DFT results

| Crystal | Space group | Case | Method | Remark | Result | experimental value |
|---|---|---|---|---|---|---|
| Mg2MnSe3 | Cm | V_{Mn}^{0}, 30-atom cell | PBEsol | not the ground state; doubtful: it relaxed to a cell whose proportions differ from the given one's by over 8% | net magnetic moment of the simulation cell (spin only) 18 μ_B; highest spin moment of any atom 3.994 μ_B | - |
| Ru2CuAl6 | C2/m | - | MACE-MPA-0 (machine-learned potential) | - | G_VRH 59.65 GPa; E_Hill 156.9 GPa; Hill-averaged Poisson ratio 0.315; aggregate compressional wave velocity VP 6.231 km s⁻¹; isotropic aggregate VS 3.237 km s⁻¹; Debye characteristic temperature from elastic data 449.0 K | - |
| Pb6S2Se3Te | P-3m1 | neutral S interstitial, 36-atom cell, from the pure elements | HSE06 | - | defect formation enthalpy ΔHf 1.47 eV | - |
| Ti7Al6 | R-3m | V_{Ti}^{0} (16-fold site), 52-atom cell | HSE06 | - | near-Fermi-level density of states (DOS, window half-width ≈ 0.4 eV) 0.469 states/eV per atom | - |
| tetragonal cesium strontium chloride (100) surface | - | 7.8 Å film | r2SCAN+D3(BJ) | - | valence band maximum below the vacuum level 7.04 eV | - |
| HgS | P42/mnm | (110) surface, 12.7 Å film | HSEsol+SOC | - | valence band maximum below the vacuum level 6.27 eV | HgS (phase not stated): ionisation energy = 5.9 eV (photoelectric threshold) |
| Rh3Cu | I4/mmm | Cu_{Rh}^{0} (site 1 of 2), 32-atom cell | r2SCAN+SOC | - | near-Fermi-level density of states (DOS, window half-width ≈ 0.4 eV) 1.176 states/eV per atom | - |
| Ag7Cu2 | C2/m | - | BEEF-vdW | - | near-Fermi-level density of states (DOS, window half-width ≈ 0.4 eV) 0.276 states/eV per atom | - |